Calculated properties

r2SCAN+U+rVV10 predicts that FeSr2O3Br [P4/nmm, no. 129] has a r.m.s. amplitude of thermal vibration of Br along the c-axis at T = 298 K of 0.109 Å and a square root of the mean-square displacement (MSD) of Br along an axis normal to c at 298 K of 0.095 Å.
DFT-r2SCAN gives HfCu2Sr2S5 [C2/m, no. 12] an rms displacement of Hf along the a axis at 298 K of 0.094 Å, a root-mean-square displacement of hafnium atoms along b at 298 K of 0.089 Å, a r.m.s. amplitude of thermal vibration of Hf along the c-axis at T = 298 K of 0.092 Å, an rms displacement of S along the a axis at 298 K of 0.093 Å, a root-mean-square displacement of sulfur atoms along b at 298 K of 0.089 Å and a r.m.s. amplitude of thermal vibration of S along the c-axis at T = 298 K of 0.096 Å.
DFT-r2SCAN gives Sr3Ga3N5 [P-1] an rms displacement of Sr along the a axis at 298 K of 0.093 Å, a root-mean-square displacement of strontium atoms along b at 298 K of 0.094 Å, a r.m.s. amplitude of thermal vibration of Sr along the c-axis at T = 298 K of 0.084 Å, an rms displacement of Ga along the a axis at 298 K of 0.070 Å, a root-mean-square displacement of gallium atoms along b at 298 K of 0.072 Å and a r.m.s. amplitude of thermal vibration of Ga along the c-axis at T = 298 K of 0.070 Å.
DFT-r2SCAN gives InSe2O5F [C2221, no. 20] an rms displacement of O along the a axis at 298 K of 0.136 Å, a root-mean-square displacement of oxygen atoms along b at 298 K of 0.126 Å, a r.m.s. amplitude of thermal vibration of O along the c-axis at T = 298 K of 0.121 Å, an rms displacement of F along the a axis at 298 K of 0.135 Å, a root-mean-square displacement of fluorine atoms along b at 298 K of 0.139 Å and a r.m.s. amplitude of thermal vibration of F along the c-axis at T = 298 K of 0.115 Å.
DFT-r2SCAN predicts that Ga2Ca5N4 [Cmce, no. 64] has an rms displacement of N along the a axis at 298 K of 0.087 Å, a root-mean-square displacement of nitrogen atoms along b at 298 K of 0.078 Å and a r.m.s. amplitude of thermal vibration of N along the c-axis at T = 298 K of 0.081 Å.
DFT-r2SCAN predicts that MgSrSbF [P4/nmm, no. 129] has a r.m.s. amplitude of thermal vibration of Sr along the c-axis at T = 298 K of 0.119 Å, a square root of the mean-square displacement (MSD) of Sr along an axis normal to c at 298 K of 0.105 Å, a r.m.s. amplitude of thermal vibration of Mg along the c-axis at T = 298 K of 0.124 Å, a square root of the mean-square displacement (MSD) of Mg along an axis normal to c at 298 K of 0.099 Å, a r.m.s. amplitude of thermal vibration of Sb along the c-axis at T = 298 K of 0.102 Å and a square root of the mean-square displacement (MSD) of Sb along an axis normal to c at 298 K of 0.097 Å.
r2SCAN+rVV10 gives C3H5N9 [P-1, no. 2] an rms displacement of N along the a axis at 298 K of 0.154 Å, a root-mean-square displacement of nitrogen atoms along b at 298 K of 0.152 Å and a r.m.s. amplitude of thermal vibration of N along the c-axis at T = 298 K of 0.176 Å.
r2SCAN+U gives perovskite thulium chromite an rms displacement of Tm along the a axis at 298 K of 0.056 Å, a root-mean-square displacement of thulium atoms along b at 298 K of 0.066 Å, a r.m.s. amplitude of thermal vibration of Tm along the c-axis at T = 298 K of 0.063 Å, an rms displacement of Cr along the a axis at 298 K of 0.051 Å, a root-mean-square displacement of chromium atoms along b at 298 K of 0.052 Å and a r.m.s. amplitude of thermal vibration of Cr along the c-axis at T = 298 K of 0.053 Å.
r2SCAN+U gives AuNiCuO4 [Imma, no. 74] an rms displacement of Au along the a axis at 298 K of 0.064 Å, a root-mean-square displacement of gold atoms along b at 298 K of 0.058 Å, a r.m.s. amplitude of thermal vibration of Au along the c-axis at T = 298 K of 0.062 Å, an rms displacement of O along the a axis at 298 K of 0.083 Å, a root-mean-square displacement of oxygen atoms along b at 298 K of 0.085 Å and a r.m.s. amplitude of thermal vibration of O along the c-axis at T = 298 K of 0.080 Å.
DFT-r2SCAN gives Na4AsO5H [Pnma, no. 62] an rms displacement of Na along the a axis at 298 K of 0.135 Å, a root-mean-square displacement of sodium atoms along b at 298 K of 0.130 Å, a r.m.s. amplitude of thermal vibration of Na along the c-axis at T = 298 K of 0.130 Å, an rms displacement of H along the a axis at 298 K of 0.197 Å, a root-mean-square displacement of hydrogen atoms along b at 298 K of 0.216 Å and a r.m.s. amplitude of thermal vibration of H along the c-axis at T = 298 K of 0.151 Å.
DFT-r2SCAN gives AgNa2P2O7 [C2/c, no. 15] an rms displacement of Na along the a axis at 298 K of 0.127 Å, a root-mean-square displacement of sodium atoms along b at 298 K of 0.111 Å, a r.m.s. amplitude of thermal vibration of Na along the c-axis at T = 298 K of 0.118 Å, an rms displacement of Ag along the a axis at 298 K of 0.104 Å, a root-mean-square displacement of silver atoms along b at 298 K of 0.119 Å and a r.m.s. amplitude of thermal vibration of Ag along the c-axis at T = 298 K of 0.117 Å.
DFT-r2SCAN predicts that barium metaantimonate (BaSb2O6) [P-31m, no. 162] has a r.m.s. amplitude of thermal vibration of Ba along the c-axis at T = 298 K of 0.079 Å, a square root of the mean-square displacement (MSD) of Ba along an axis normal to c at 298 K of 0.102 Å, a r.m.s. amplitude of thermal vibration of Sb along the c-axis at T = 298 K of 0.081 Å, a square root of the mean-square displacement (MSD) of Sb along an axis normal to c at 298 K of 0.062 Å, a r.m.s. amplitude of thermal vibration of O along the c-axis at T = 298 K of 0.097 Å and a square root of the mean-square displacement (MSD) of O along an axis normal to c at 298 K of 0.089 Å.
r2SCAN+U gives Cr2O3 [R-3c] a r.m.s. amplitude of thermal vibration of Cr along the c-axis at T = 298 K of 0.052 Å, a square root of the mean-square displacement (MSD) of Cr along an axis normal to c at 298 K of 0.052 Å, a r.m.s. amplitude of thermal vibration of O along the c-axis at T = 298 K of 0.064 Å and a square root of the mean-square displacement (MSD) of O along an axis normal to c at 298 K of 0.061 Å.
DFT-r2SCAN gives PtCuY2Ba2O8 [Pnma, no. 62] an rms displacement of O along the a axis at 298 K of 0.088 Å, a root-mean-square displacement of oxygen atoms along b at 298 K of 0.085 Å and a r.m.s. amplitude of thermal vibration of O along the c-axis at T = 298 K of 0.084 Å.
r2SCAN+U gives Mn2Na4O5 [Fddd, no. 70] an rms displacement of Na along the a axis at 298 K of 0.096 Å, a root-mean-square displacement of sodium atoms along b at 298 K of 0.098 Å, a r.m.s. amplitude of thermal vibration of Na along the c-axis at T = 298 K of 0.091 Å, an rms displacement of Mn along the a axis at 298 K of 0.062 Å, a root-mean-square displacement of manganese atoms along b at 298 K of 0.069 Å and a r.m.s. amplitude of thermal vibration of Mn along the c-axis at T = 298 K of 0.063 Å.
DFT-r2SCAN predicts that Ba2As2O5 [P21/c, no. 14] has an rms displacement of Ba along the a axis at 298 K of 0.101 Å, a root-mean-square displacement of barium atoms along b at 298 K of 0.103 Å, a r.m.s. amplitude of thermal vibration of Ba along the c-axis at T = 298 K of 0.112 Å, an rms displacement of As along the a axis at 298 K of 0.090 Å, a root-mean-square displacement of arsenic atoms along b at 298 K of 0.099 Å and a r.m.s. amplitude of thermal vibration of As along the c-axis at T = 298 K of 0.109 Å.
DFT-r2SCAN predicts that GeO2 [Pna21] has an rms displacement of Ge along the a axis at 298 K of 0.096 Å, a root-mean-square displacement of germanium atoms along b at 298 K of 0.094 Å, a r.m.s. amplitude of thermal vibration of Ge along the c-axis at T = 298 K of 0.097 Å, an rms displacement of O along the a axis at 298 K of 0.132 Å, a root-mean-square displacement of oxygen atoms along b at 298 K of 0.113 Å and a r.m.s. amplitude of thermal vibration of O along the c-axis at T = 298 K of 0.122 Å.
DFT-r2SCAN predicts that PdLa [Cmcm, no. 63] has an rms displacement of La along the a axis at 298 K of 0.112 Å, a root-mean-square displacement of lanthanum atoms along b at 298 K of 0.120 Å, a r.m.s. amplitude of thermal vibration of La along the c-axis at T = 298 K of 0.129 Å, an rms displacement of Pd along the a axis at 298 K of 0.138 Å, a root-mean-square displacement of palladium atoms along b at 298 K of 0.133 Å and a r.m.s. amplitude of thermal vibration of Pd along the c-axis at T = 298 K of 0.126 Å.
r2SCAN+U gives olivine lithium manganese(II) phosphate an rms displacement of P along the a axis at 298 K of 0.072 Å, a root-mean-square displacement of phosphorus atoms along b at 298 K of 0.073 Å, a r.m.s. amplitude of thermal vibration of P along the c-axis at T = 298 K of 0.066 Å, an rms displacement of O along the a axis at 298 K of 0.094 Å, a root-mean-square displacement of oxygen atoms along b at 298 K of 0.094 Å and a r.m.s. amplitude of thermal vibration of O along the c-axis at T = 298 K of 0.085 Å.
DFT-r2SCAN predicts that GaMnB [Cmmm, no. 65] has an rms displacement of Mn along the a axis at 298 K of 0.061 Å, a root-mean-square displacement of manganese atoms along b at 298 K of 0.064 Å, a r.m.s. amplitude of thermal vibration of Mn along the c-axis at T = 298 K of 0.061 Å, an rms displacement of Ga along the a axis at 298 K of 0.093 Å, a root-mean-square displacement of gallium atoms along b at 298 K of 0.068 Å and a r.m.s. amplitude of thermal vibration of Ga along the c-axis at T = 298 K of 0.096 Å.
DFT-r2SCAN gives Ca2Sn3O8 [C2/m] an rms displacement of Ca along the a axis at 298 K of 0.075 Å, a root-mean-square displacement of calcium atoms along b at 298 K of 0.078 Å, a r.m.s. amplitude of thermal vibration of Ca along the c-axis at T = 298 K of 0.083 Å, an rms displacement of Sn along the a axis at 298 K of 0.071 Å, a root-mean-square displacement of tin atoms along b at 298 K of 0.061 Å and a r.m.s. amplitude of thermal vibration of Sn along the c-axis at T = 298 K of 0.061 Å.
r2SCAN+rVV10 gives C4H4BrCsN2O3 [P21/c] an rms displacement of H along the a axis at 298 K of 0.196 Å, a root-mean-square displacement of hydrogen atoms along b at 298 K of 0.203 Å, a r.m.s. amplitude of thermal vibration of H along the c-axis at T = 298 K of 0.206 Å, an rms displacement of Br along the a axis at 298 K of 0.167 Å, a root-mean-square displacement of bromine atoms along b at 298 K of 0.159 Å and a r.m.s. amplitude of thermal vibration of Br along the c-axis at T = 298 K of 0.163 Å.
r2SCAN+rVV10 gives In4Se3S2 [C2/m, no. 12] an rms displacement of S along the a axis at 298 K of 0.110 Å, a root-mean-square displacement of sulfur atoms along b at 298 K of 0.104 Å and a r.m.s. amplitude of thermal vibration of S along the c-axis at T = 298 K of 0.109 Å.
DFT-r2SCAN gives Gd2MoO6 [C2/c] an rms displacement of O along the a axis at 298 K of 0.088 Å, a root-mean-square displacement of oxygen atoms along b at 298 K of 0.088 Å and a r.m.s. amplitude of thermal vibration of O along the c-axis at T = 298 K of 0.089 Å.
r2SCAN+rVV10 gives CsSmMnSe3 [Cmcm] an rms displacement of Cs along the a axis at 298 K of 0.138 Å, a root-mean-square displacement of cesium atoms along b at 298 K of 0.131 Å, a r.m.s. amplitude of thermal vibration of Cs along the c-axis at T = 298 K of 0.195 Å, an rms displacement of Sm along the a axis at 298 K of 0.092 Å, a root-mean-square displacement of samarium atoms along b at 298 K of 0.133 Å and a r.m.s. amplitude of thermal vibration of Sm along the c-axis at T = 298 K of 0.089 Å.
r2SCAN+rVV10 gives AgCu2TaSe4 [P-42m] a r.m.s. amplitude of thermal vibration of Ag along the c-axis at T = 298 K of 0.103 Å, a square root of the mean-square displacement (MSD) of Ag along an axis normal to c at 298 K of 0.171 Å, a r.m.s. amplitude of thermal vibration of Cu along the c-axis at T = 298 K of 0.147 Å, a square root of the mean-square displacement (MSD) of Cu along an axis normal to c at 298 K of 0.118 Å, a r.m.s. amplitude of thermal vibration of Ta along the c-axis at T = 298 K of 0.094 Å and a square root of the mean-square displacement (MSD) of Ta along an axis normal to c at 298 K of 0.087 Å.
r2SCAN+rVV10 gives ZnHgTe2 [Pmn21, no. 31] an rms displacement of Te along the a axis at 298 K of 0.143 Å, a root-mean-square displacement of tellurium atoms along b at 298 K of 0.144 Å and a r.m.s. amplitude of thermal vibration of Te along the c-axis at T = 298 K of 0.142 Å.
DFT-r2SCAN predicts that Ga2NiSc [Cmcm, no. 63] has an rms displacement of Ga along the a axis at 298 K of 0.080 Å, a root-mean-square displacement of gallium atoms along b at 298 K of 0.085 Å and a r.m.s. amplitude of thermal vibration of Ga along the c-axis at T = 298 K of 0.070 Å.
r2SCAN+rVV10 predicts that Ba2OTe [P4/nmm, no. 129] has a r.m.s. amplitude of thermal vibration of Ba along the c-axis at T = 298 K of 0.111 Å, a square root of the mean-square displacement (MSD) of Ba along an axis normal to c at 298 K of 0.114 Å, a r.m.s. amplitude of thermal vibration of O along the c-axis at T = 298 K of 0.105 Å, a square root of the mean-square displacement (MSD) of O along an axis normal to c at 298 K of 0.116 Å, a r.m.s. amplitude of thermal vibration of Te along the c-axis at T = 298 K of 0.118 Å and a square root of the mean-square displacement (MSD) of Te along an axis normal to c at 298 K of 0.117 Å.
r2SCAN+rVV10 predicts that Ba4KSb3O [I4/mcm, no. 140] has a r.m.s. amplitude of thermal vibration of K along the c-axis at T = 298 K of 0.236 Å, a square root of the mean-square displacement (MSD) of K along an axis normal to c at 298 K of 0.126 Å, a r.m.s. amplitude of thermal vibration of Ba along the c-axis at T = 298 K of 0.110 Å, a square root of the mean-square displacement (MSD) of Ba along an axis normal to c at 298 K of 0.116 Å, a r.m.s. amplitude of thermal vibration of Sb along the c-axis at T = 298 K of 0.119 Å and a square root of the mean-square displacement (MSD) of Sb along an axis normal to c at 298 K of 0.109 Å.
DFT-r2SCAN gives trimagnesium diphosphide (Mg3P2) [P42/nmc, no. 137] a r.m.s. amplitude of thermal vibration of Mg along the c-axis at T = 298 K of 0.103 Å, a square root of the mean-square displacement (MSD) of Mg along an axis normal to c at 298 K of 0.103 Å, a r.m.s. amplitude of thermal vibration of P along the c-axis at T = 298 K of 0.090 Å and a square root of the mean-square displacement (MSD) of P along an axis normal to c at 298 K of 0.091 Å.
DFT-r2SCAN predicts that gamma-tantalum oxide nitride has an rms displacement of N along the a axis at 298 K of 0.063 Å, a root-mean-square displacement of nitrogen atoms along b at 298 K of 0.082 Å and a r.m.s. amplitude of thermal vibration of N along the c-axis at T = 298 K of 0.068 Å.